First-principles data

Task: estimate the DFT (r2SCAN) result for tetragonal Zn3NiY4 (space group P4/mmm, no. 123) (remark: metallic, and in good metals electrons carry most of the heat).
Answer: bulk over shear modulus 1.97, longitudinal sound speed 4.48 km/s, transverse sound speed 2.47 km/s, mean sound speed 2.75 km/s, Debye temperature 293 K and minimum lattice thermal conductivity 0.67 W/(m K)

Task: estimate the DFT (r2SCAN) result for monoclinic W4VTi (space group C2/m, no. 12).
Answer: mean Bader charge (Ti) 1.25 e, mean Bader charge (V) 0.74 e and mean Bader charge (W) -0.50 e

Q: What does r2SCAN+rVV10 give for orthorhombic TiInBa2S5 (space group Cmc21, no. 36)?
A: The mean Bader basin volume (Ba) is 25.5 Å³, the mean Bader basin volume (In) is 17.7 Å³, the mean Bader basin volume (Ti) is 11.1 Å³ and the mean Bader basin volume (S) is 29.1 Å³.

Task: estimate the r2SCAN+U result for MgV3O8 (space group P21/c).
Answer: mean Bader basin volume (Mg) 4.8 Å³, mean Bader basin volume (V) 7.4 Å³ and mean Bader basin volume (O) 15.2 Å³

Q: What does DFT (r2SCAN) give for orthorhombic PdSc2 (space group Pnma, no. 62)?
A: The interband ε2 (3 eV) is 11 and the interband ε2 (5 eV) is 8.1.

Q: What does DFT (r2SCAN) give for MgPd2In2 (space group P-3m1)?
A: The colour CIELAB (L*) is 71, the colour CIELAB (a*) is 0.00, the colour CIELAB (b*) is -9 and the colour CIELAB (C*) is 9.

Task: estimate the DFT (r2SCAN) result for monoclinic Ag2PdRhBa8 (space group P2/m, no. 10).
Answer: field gradient Vzz (Rh) -2.72 ×10²¹ V/m², field gradient's asymmetry (Rh) 0.25, field gradient Vzz (Pd) -4.10 ×10²¹ V/m², field gradient's asymmetry (Pd) 0.10, quadrupole coupling size (Pd) 65.5 MHz and highest NQR line (Pd) 19.6 MHz

Task: estimate the DFT (r2SCAN) result for Pd4Cu5B (space group C2/m).
Answer: elastic constant (C11) 237 GPa, elastic constant (C12) 151 GPa, elastic constant (C13) 120 GPa, elastic constant (C22) 171 GPa, elastic constant (C23) 160 GPa and elastic constant (C33) 236 GPa